Formula, Symmetry, Case, Functional, Remark, Hf 4f core-electron binding energy shift (ΔCEBE) relative to the pristine lattice [eV]
monoclinic HfO2, P21/c, "vanadium (V, which isn't a vacancy) on Hf's site, charge +1, atom: Hf with 7 O at 2.03 to 2.20 Å, 3.9 Å from the defect", PBEsol ΔSCF on r²SCAN geometries, "such values missed their lab check, which had only other elements; the frozen core may make Hf's shifts 10 to 20% too large", 0.36